First-principles data

At the r²SCAN level, Cl migration by the interstitial mechanism in Mo3Si [Pm-3n] (at the highest saddle for diffusion in three dimensions, Cl next to 3 Mo and 2 Si) (remark: rough, from a coarse k-mesh) shows a relaxation volume of 20.7 Å³.
According to r²SCAN+rVV10, a surface Hf atom (bonded to 6 O, and to O of the adsorbate; 1.7 Å below the adsorbate-free surface's top heavy atom) beside the adsorbed product of the step O-H* + O-Hf(OtBu)3* → (O)2Hf(OtBu)2* + tBuOH (earlier: Hf(OtBu)4 binds at O-H and loses OtBu as tBuOH) on hydroxyl-covered monoclinic HfO$_2$($\bar{1}$11) with OH densities of 2.3 nm⁻² (terminal) and 2.3 nm⁻² (bridging) (coverage 0.76 × 10¹⁴ cm⁻²) (remark: the product may have lower forms) has a shortest bond length Hf-O of 2.06 Å, a longest bond length Hf-O of 2.31 Å and a bond length Hf-O (to the adsorbate) of 2.26 Å.
According to r²SCAN molecular dynamics, the recoil ejection of MgF from the surface of initially bare MgO(100), then modified (O replaced by 2 F: 8.5 per nm²) (kick along the outward normal to the group MgF as a whole with ligands that it shared with its neighbours, which has 3 Mg-F, 1 Mg-O and 1 F-Mg bonds to the surface and whose Mg is outermost, 1.41 nm² cell at 0 K) (remark: not checked against measurements) has an outward kinetic energy left to the MgF2 once it has escaped (estimated after a recoil of 9.7 eV) of 0.22 eV, an outward kinetic energy left to the MgF2 once it has escaped (estimated after a recoil of 13.68 eV) of 1.57 eV and an outward kinetic energy left to the MgF2 once it has escaped (estimated after a recoil of 14.44 eV) of 1.43 eV.
At the r²SCAN level, a Zn monovacancy (VZn) in ZnSe (M$_{tot}$ = 1 μ_B at q = +1, M$_{tot}$ = 0 μ_B at q = 0) (remark: the same atoms are lower as another defect; the spin is unsure; one charge would lose its carrier to a band; depends on the cell's size; such values missed their lab check) shows an emission width at 0 K (electron capture at charge +1) of 0.12 eV.
According to r²SCAN, Co on the Al site at the CSL interface between Al-terminated θ-CuAl$_2$(001) and O-terminated α-quartz SiO$_2$(0001) (1 solute per 1.08 nm², 3:5 surface unit cell match, twist angle 15°, SiO$_2$ strain 3.5% and -0.4%) (remark: not checked against measurements; an idealized interface, with no sites tried inside the SiO2; the partner has distorted; may depend strongly on the coverage; the solute relaxes over 1 Å off that site) has a segregation energy from a substitutional site in bulk CuAl2 (negative if bound) (most stable site) of -1.04 eV.
At the HSE06 level, In on C's site in Si2CN4 [Aea2] (remark: a charge may not be stable; the host's gap may be too narrow; not checked against measurements) shows a transition level above valence band (+1/0) of 1.55 eV, a transition level below conduction band (+1/0) of 4.23 eV, a transition level above valence band (0/-1) of 1.61 eV and a transition level below conduction band (0/-1) of 4.17 eV.
At the r²SCAN+rVV10 with HSE06 band edges level, an interstitial Ar atom (Ar$_{\mathrm{i}}$) in Bi$_3$SbTe$_6$ [R$\bar{3}$m] (ordered alloy, chemical potentials referenced to the elemental phases) (remark: a lower state may be missing; not converged with the cell's size; not checked against measurements) shows a formation energy with Fermi level in mid gap of 1.86 eV and a most stable charge with Fermi level in mid gap of 0.00 e.
According to PBEsol on HSE06 geometries, the In–Mg complex (InGa–MgGa) in β-Ga$_2$O$_3$ [C2/m] (charge +1, spin 1, on the Ga site with 6 O at a mean 2.00 Å and the Ga site with 6 O at a mean 2.00 Å, about C1 symmetry, nucleus: Mg with 6 O at 1.96 to 2.15 Å, part of the defect, 2.15 Å from the atom with the most spin) (remark: the isotropic part lacks core polarization) has an isotropic ²⁵Mg hyperfine coupling a of 1.67 MHz and an axial ²⁵Mg hyperfine coupling b (A∥ = a + 2b) of 0.05 MHz.
At the PBEsol on HSE06 geometries level, an O vacancy with added 2 H (charge +4; 1.8 Å into the amorphous HfO2 from the interface; nearest its centre are H at 1.4 Å, O at 1.8 Å and O at 1.9 Å) in a stack of non-crystalline HfO$_2$ layer over a non-crystalline InGaZn$_4$O$_7$ underlayer (remark: atoms' shifts narrowly missed their lab check; one small model of the interface; includes a wider rearrangement of the stack; the passivant doesn't stay bonded at the defect) shows an initial-state O 1s binding-energy shift caused by the defect (one atom 1.8 Å from the defect's centre) of 1.13 eV, an initial-state O 1s binding-energy shift caused by the defect (one atom 1.9 Å from the defect's centre) of 1.31 eV, an initial-state O 1s binding-energy shift caused by the defect (one atom 2.0 Å from the defect's centre) of 1.24 eV, an initial-state Hf 4f binding-energy shift caused by the defect (one atom 2.1 Å from the defect's centre) of 0.55 eV, an initial-state Hf 4f binding-energy shift caused by the defect (one atom 2.4 Å from the defect's centre) of 1.00 eV and an initial-state O 1s binding-energy shift caused by the defect (one atom 2.5 Å from the defect's centre) of 0.73 eV.
According to RPBE//rev-vdW-DF2, O$_2$(ads) on O-precovered Rh(211) with an O areal density of 7.5 × 10^14 cm⁻² (periodic surface cell of 1.07 square nanometres) (remark: the same calculation in rev-vdW-DF2 missed its lab check on clean surfaces; an adsorbed state may be short-lived) has an adsorption energy (negative if bound) of -0.64 eV.
According to r²SCAN with HSE06 band edges, Rh on Be's site in wurtzite BeO [P63mc] (remark: a further charge may be stable) has a lowest stable charge of -3 e.
According to PBE0-D3(BJ)//ωB97X-D3(BJ), the reaction of Ru(cymene)(chd) with CH$_3$ in the gas phase to form Ru(cyclo[C(CH(CH$_2$)(CH$_3$))CHCHC(CH$_3$)CHCH])(chd) + CH$_4$ (chd: 1,3-cyclohexadiene, cymene: p-cymene) (remark: the same calculation in ωB97M-V missed its lab check on activation energies) has an activation enthalpy at 298 K (from separated reactants, doublet path) of 39.1 kJ/mol.
According to ωB97M-V//ωB97X-D3(BJ), the gas-phase Nb(CH$_3$)$_3$Cl$_2$ + NH$_2$ abstraction product complex before separation into Nb(CH$_2$)(CH$_3$)$_2$Cl$_2$ and NH$_3$ (S = 1/2) (remark: not checked against measurements) has an enthalpy at 298 K relative to the separated reactants of -85.0 kJ/mol.
At the r²SCAN ΔSCF on r²SCAN+rVV10 geometries level, a C atom (bonded to 3 H and O) of intact adsorbed SiMe3(OMe) on clean anatase TiO$_2$(101) (coverage 0.86 × 10¹⁴ cm⁻²) (remark: its lab check passed, but had no case like this) shows a core-level C 1s binding energy (from the vacuum level of the adsorbate-free surface, calibrated to one measured line) of 291.99 eV.
According to BEEF-vdW on rev-vdW-DF2 geometries, an ordered monolayer of the phosphonic acid C8H19O3P (R-PO(OH)2 → RPO3H* + H*, R = octyl, H* on a surface anion) on clean RuO$_2$(110) (5.1 molecules per square nanometre, with 2 in the computational cell) (remark: not checked against measurements; r2SCAN+rVV10's magnetism here may be an artefact) has a work function of the uncoated surface of 5.78 eV.
According to r²SCAN, an O atom (bonded to 1 Ga and 3 Zn; to 1 Ga and 2 Zn without the defect; 3.01 Å from the defect) at an O vacancy holding one H (charge -1; as H on metal; the missing O was bonded to 1 Ga and 2 Zn; nearest metals Ga at 1.5 Å, Zn at 1.5 Å, Zn at 1.9 Å, Zn at 3.1 Å and Zn at 3.2 Å) in amorphous Ga-Zn mixed oxide with a molar Ga-to-Zn ratio of 1:5 (remark: such values missed their lab check; a learned potential made the glass; it may ionize in a larger cell; metals trap two of the electrons, and in HSE06 such forms are almost never as stable as charge +1) has a quadrupole coupling C_Q of ¹⁷O of 2.61 MHz and a field-gradient asymmetry η of 0.77.